First-principles data

When KNiRhCl6 (space group P-31m) is calculated with DFT (r2SCAN) (remark: doubtful: it includes the strain energy of another functional's geometry), the ΔHf is -1.14 eV/atom.
We ran RPA@r2SCAN on WTiS2Se2 (space group P3m1) and found that its ΔHf is -0.99 eV/atom.
When ordered SrBaSi0.5Ge0.5 (space group Imma) is calculated with MACE-MPA-0 (machine-learned potential), the ΔHf is -0.29 eV/atom.
When L12 Ni3Au is calculated with MACE-MPA-0 (machine-learned potential), the ΔHf is 0.10 eV/atom.
We ran MACE-MPA-0 (machine-learned potential) on Ba4Al6O12Te (space group I-43m) and found that its ΔHf is -3.10 eV/atom.
When HfPdAs (space group P-62m) is calculated with LAK, the ΔHf is -0.70 eV/atom.
When TaNbCo5Ni (space group P4/mmm) is calculated with hybrid DFT (HSE06), the ΔHf is 0.20 eV/atom.
We ran TM on Pb2Mg3S4Se (space group R3m) (remark: doubtful: it includes the strain energy of another functional's geometry) and found that its ΔHf is -0.95 eV/atom.
When ordered Ga0.75Al0.25P0.25As0.75 (space group Pmm2) is calculated with hybrid DFT (HSE06), the ΔHf is -0.52 eV/atom.
When TiZnAl (space group P63/mmc) is calculated with hybrid DFT (HSE06), the ΔHf is -0.32 eV/atom.
When WRuCu (space group I4mm) is calculated with hybrid DFT (HSE06) (remark: doubtful: it includes the strain energy of another functional's geometry), the ΔHf is 0.21 eV/atom.
When Ni2AgPb (space group I4/mmm) is calculated with DFT-LDA (remark: doubtful: it includes the strain energy of another functional's geometry), the ΔHf is 0.16 eV/atom.
When Hf2FeIr2CoGa2 (space group P-4m2) is calculated with DFT (r2SCAN) (remark: doubtful), the ΔHf is -0.62 eV/atom.
We ran DFT (PBEsol) on Zn7S2Se2Te3 (space group C2/m) and found that its ΔHf is -0.32 eV/atom.
When ordered Mg0.375Hg0.125Zn0.5S (space group P3m1) is calculated with DFT (PBEsol), the ΔHf is -0.93 eV/atom.
When SrMg2Au2In2 (space group R-3m) is calculated with optB88-vdW (remark: doubtful: it includes the strain energy of another functional's geometry), the ΔHf is -0.47 eV/atom.
When HfFeSi (space group P4/nmm) is calculated with DFT (r2SCAN), the ΔHf is -0.56 eV/atom.
We ran DFT (r2SCAN) on In6P3NSb2 (space group P3m1) and found that its ΔHf is -0.11 eV/atom.
When Sr2RhPtSi2 (space group P-4m2) is calculated with DFT (r2SCAN), the ΔHf is -0.83 eV/atom.
When CaMg5ZnCu (space group C2/c) is calculated with DFT-LDA (remark: doubtful: it includes the strain energy of another functional's geometry), the ΔHf is -0.07 eV/atom.
We ran DFT (r2SCAN) on GaAl2Te3 (space group C2/m) (remark: doubtful: it includes the strain energy of another functional's geometry) and found that its ΔHf is -0.48 eV/atom.
When BaCoO2 (space group P4/nmm) is calculated with DFT (r2SCAN) (remark: not the ground state), the ΔHf is -1.95 eV/atom.
We ran PET-OMat-S (machine-learned potential) on Rh3NiCu2 (space group P4mm) and found that its ΔHf is 0.05 eV/atom.
We ran DFT-LDA on ordered GaTe0.5Se0.5 (space group P-3m1) and found that its ΔHf is -0.39 eV/atom.
We ran DFT (PBEsol) on HgPb2Sn3Te5Se (space group Cm) and found that its ΔHf is -0.29 eV/atom.
When ordered Ca0.5Ba0.5TiO3 (space group P4mm) is calculated with optB88-vdW, the ΔHf is -3.53 eV/atom.
We ran DFT (r2SCAN) on ordered SnS0.2Se0.8 (space group C2/m) and found that its ΔHf is -0.40 eV/atom.
When In2Ga2NAs3 (space group P3m1) is calculated with SCAN (remark: doubtful: it includes the strain energy of another functional's geometry), the ΔHf is -0.02 eV/atom.
We ran PET-OMat-S (machine-learned potential) on V2CoNi2Si4 (space group P3m1) and found that its ΔHf is -0.21 eV/atom.
Measurements on Sc2O3 (Ia-3) find a formation enthalpy of -1906.7 kJ/mol (298 K). We ran DFT (PBEsol) on scandium(III) oxide (space group C2/m) and found that its ΔHf is -3.59 eV/atom.
When W2MoVTe8 (space group P3m1) is calculated with DFT-LDA (remark: doubtful: it includes the strain energy of another functional's geometry), the ΔHf is -0.13 eV/atom.
When Li2BeSiTe4 (space group Ama2) is calculated with DFT-LDA (remark: doubtful: it includes the strain energy of another functional's geometry), the ΔHf is -0.35 eV/atom.